Simulation summary

Crystal, Space group, Functional, Remark, Result, measured
HfCoLa2O6, Fm-3m, GGA-PBE, not the ground state, D_calc 7.705 g/cm3; average nearest-neighbor distance 2.175 Å; length of lattice vector a 8.077 Å; average distance from the Hf site to its 6 nearest neighbors 2.038 Å, -
fluorite-type Sn2Pt, Fm-3m, GGA-PBE, -, D_calc 10.21 g/cm3; average nearest-neighbor distance 2.837 Å; length of lattice vector a 6.553 Å; average distance from the Sn site to its 4 nearest neighbors 2.837 Å, a = 6.426 Å (fluorite or antifluorite type)
AlScP2, P4/mmm, GGA-PBEsol, -, D_calc 3.212 g/cm3; average nearest-neighbor distance 2.568 Å; length of lattice vector a 3.631 Å; lattice parameter c 5.249 Å; average distance from the P site to its 6 nearest neighbors 2.587 Å, -
ZrSiC2, Cm, GGA-PBEsol, -, D_calc 4.526 g/cm3; average nearest-neighbor distance 1.975 Å; length of lattice vector a 5.724 Å; cell length b 3.305 Å; lattice parameter c 22.33 Å; lattice angle β of the conventional cell 95.04 degrees, -
Hg3Au, Pm-3m, GGA-PBEsol, -, D_calc 16.07 g/cm3; average nearest-neighbor distance 3.079 Å; length of lattice vector a 4.354 Å; average distance from the Hg site to its 12 nearest neighbors 3.079 Å, -
ReTiTe4, P-6m2, rev-vdW-DF2, -, D_calc 7.842 g/cm3; average nearest-neighbor distance 2.744 Å; length of lattice vector a 3.680 Å; lattice parameter c 13.44 Å; average distance from the Te site to its 3 nearest neighbors 2.744 Å, -
LaMg4NaSb4, P2/m, GGA-PBEsol, -, D_calc 4.343 g/cm3; average nearest-neighbor distance 2.922 Å; length of lattice vector a 7.535 Å; cell length b 4.678 Å; lattice parameter c 8.095 Å; lattice angle β of the conventional cell 90.32 degrees, -
TiSn3S4Se4, P-3m1, r²SCAN+D3(BJ), -, D_calc 4.955 g/cm3; average nearest-neighbor distance 2.597 Å; length of lattice vector a 3.691 Å; average distance from the Ti site to its 6 nearest neighbors 2.487 Å, -
In2Cu3Ni3, Pmm2, r²SCAN, -, D_calc 9.383 g/cm3; average nearest-neighbor distance 2.547 Å; length of lattice vector a 4.253 Å; cell length b 5.319 Å; lattice parameter c 4.666 Å; average distance from the In site to its 12 nearest neighbors 2.677 Å, -
Mn3Pd, Pmm2, LDA, -, D_calc 10.13 g/cm3; average nearest-neighbor distance 2.416 Å; length of lattice vector a 2.531 Å; cell length b 3.979 Å; lattice parameter c 4.415 Å; average distance from the Mn site to its 12 nearest neighbors 2.501 Å, -
LaSc2YO6, R32, GGA-PBE, -, D_calc 5.218 g/cm3; average nearest-neighbor distance 2.136 Å; length of lattice vector a 5.733 Å; lattice parameter c 13.88 Å; average distance from the Y site to its 3 nearest neighbors 2.207 Å, -
VBiMg2N4, I-4m2, GGA-PBEsol, -, D_calc 6.822 g/cm3; average nearest-neighbor distance 2.151 Å; length of lattice vector a 4.419 Å; lattice parameter c 9.089 Å; average distance from the V site to its 6 nearest neighbors 2.155 Å, -